DFT results

With ωB97M-V//ωB97X-D3(BJ), we obtain for gaseous GaMe3(NHMe2) (name: (dimethylamine)trimethylgallium) an energy change of the cation on relaxation from the neutral geometry of -1.05 eV.
With harmonic transition-state theory on RPBE//rev-vdW-DF2, we obtain for SiH2N(CH3)2_ads → SiHN(CH3)2_ads + H_ads on silicon-terminated TiSi2(111) with the C54 structure a log10 of the forward rate constant in s⁻¹ at 200 °C of 5.6, a log10 of the forward rate constant in s⁻¹ at 300 °C of 6.9, a log10 of the forward rate constant in s⁻¹ at 400 °C of 7.8 and a log₁₀(k_−1/s⁻¹), reverse step, per site with θ = 1 for each reacting adsorbate, T = 300 °C of 5.5.
Calculations on aniline adsorbed on hydroxylated hexagonal La2O3(0001), with 10.0 OH per nm² (1.20 nm² cell) with r²SCAN+rVV10 (remark: not checked against measurements; includes a rearrangement of the surface; the slab has a lower form; the surface has many forms, and lower ones may exist) yield an adsorption energy for molecular (undissociated) adsorption, negative if favorable of -1.12 eV.
With PBEsol, we obtain for B-doped rutile TiO2 with 2 B replacing Ti and 1 O vacancy per 12 formula units (lowest arrangement found, stress-free, space group P1, the ideal rutile cell's axes a ≤ b, single domain at 0 K and fixed strain) (remark: the same calculation in r2SCAN+rVV10 missed its lab check; the rutile cell is partly reconstructed; the rutile cell can't hold a distortion that may lower it; the cell is polar, so this may be a frozen ferroelectric's response; undoped rutile TiO2 comes out much too soft) a large-signal permittivity along c over ±1 MV/cm of 92.3, an electric polarisation induced by a 1 MV/cm field in the less polarisable sense of the c axis of 8.04 μC/cm², a stored energy per unit volume at 1 MV/cm applied along c in the stiffer sense of 3.97 J/cm³, a change in c-axis polarization on applying 1 MV/cm along c with the softer polarity of 8.13 μC/cm² and a stored energy density at 1 MV/cm along c (softer field polarity) of 4.03 J/cm³.